Si (silicon), copper–zinc complex (Cu$_\text{i}$–Zn$_\text{Si}$), defect charge +1, total spin 1, approximate point group C3v by DD-PBE0 on HSE06 geometries (remark: the ground state is unsure; probably depends on the cell's size) -> net spin on all the Cu atoms 0.09 electrons, net spin on all the Si atoms 1.75 electrons, net spin on all the Zn atoms 0.15 electrons
beta-Ga2O3 (C2/m), Cu on Ga's site, charge 0, spin 1, on the Ga site with 6 O at a mean 2.00 Å, about Cs symmetry by PBEsol on HSE06 geometries -> net spin on all the Cu atoms 0.94 electrons, net spin on all the Ga atoms 0.03 electrons, net spin on all the O atoms 1.03 electrons